PBEsol gives ordered In0.25Ga0.75P [R3m] ((0001) biaxial strain, ε = +1.5%) an out-of-plane strain ε⊥ for the (0001) orientation of -0.714 %.

PBEsol gives CaMg3H8 [Immm] (at 1.5 GPa) a reciprocal of the direction-averaged inverse hole effective mass of 0.792 m_e.

PET-OMat-S (machine-learned potential) predicts that GeSi2N4 [Pm] has a volume of 11.3 Å³/atom.

PBEsol predicts that intermetallic AlCoPtNi [Pmmm] (+1% strain applied along the [001] axis) has a longest Al bond length in the first coordination shell of 2.616 Å and an average transverse strain of -0.361 %.

PBE+D3(BJ) predicts that InGaSSe [R3m] (+3% axial strain along [11-20] at fixed cross-section) has an average electron effective mass of 0.11 m_e.

HSEsol predicts that LuTaO4 (lutetium tantalate) [Pnc2] (remark: doubtful: it includes the strain energy of another functional's geometry) has an E − E(P2/c ordering) of 37.95 meV per atom.

PBEsol gives ordered In0.5Al0.5N [Pmn2_1] (remark: without LO-TO splitting) a highest Γ-point phonon frequency of 721 cm-1.

LDA gives ordered WS0.5Se1.5 [P-6m2] (-1% strain applied along the [11-20] axis) a calculated direct gap Eg,dir of 1.230 eV.

PET-OMat-S (machine-learned potential) predicts that Au3Sb2Sn [Cmmm] (remark: without LO-TO splitting) has a highest Γ-point phonon frequency of 136 cm-1.

RPBE gives WSiC2 [R3m] a volume of 11.9 Å³/atom.

r²SCAN predicts that TaSi2C3 [P3m1] (-2.4% biaxial strain in the (0001) plane) has a density of states N(E) averaged over approximately EF ± 0.4 eV of 0.201 states/eV per atom, a strain energy Es of 21.09 meV per atom and an average in-plane stress (σxx + σyy)/2 (tensile > 0) of -12.46 GPa.

PET-OMat-S (machine-learned potential) predicts that ordered Cd0.25Mg0.75O [Cm] has a VRH shear modulus G of 37.64 GPa, a Young's modulus (Voigt–Reuss–Hill average) of 101.0 GPa, a ν (Hill average) of 0.341, a vL (polycrystal) of 6.336 km s⁻¹, a vt (polycrystal) of 3.114 km s⁻¹ and a Debye temperature from elastic wave velocities of 439.0 K.